Simulation summary

a free-standing (112) film of 3 cation layers cut from tetragonal (P42/nmc) Hf0.5Zr0.5O2 (indexed on a 3.6 × 3.6 × 5.2 Å cell, Hf and Zr in alternate planes, bare, held to its symmetry) was studied in r²SCAN+rVV10 (remark: not checked against measurements; keeps its phase only while its symmetry is held), where its avg. bond length (cation layer no. 1 from the surface, top/bottom avg.) equals 2.051 Å and its avg. bond length (cation layer no. 2 from the surface, top/bottom avg.) equals 2.041 Å.